[HISS + transition-state theory with a kT/h prefactor] dangling bond on a silicon atom with two Si and one O nearest neighbors, in the vicinity of the Al2O3/Si(001) interface, 0.6 Å into the Si from interface 2, the lower (001) face of Si against Al2O3, total charge 0, reaction: Si• + HF → Si-F + H (remark: one path at one site in one model; the released atom ends up bonded, not free; an end point may not be fully relaxed; more than one step, with one saddle converged; not checked against measurements): log10(k_rev/s⁻¹) with zero-point energy correction at 125 °C = -11.0, log10(k_rev/s⁻¹) with zero-point energy correction at 400 °C = -1.0
[HSE06 + transition-state theory with a kT/h prefactor] Si-centred dangling bond with O₂Si back-bonds near the interface of SiO2 grown on Si(110), 1.4 Å into the amorphous SiO2 from interface 1, total charge 0, reaction: Si-H + NH3 → Si-NH2 + H2 (remark: one path at one site in one model; an end point may not be fully relaxed; more than one step, with one saddle converged; not checked against measurements): log10(k_rev/s⁻¹) with zero-point energy correction at 125 °C = -13.4, log10(k_rev/s⁻¹) with zero-point energy correction at 400 °C = -2.4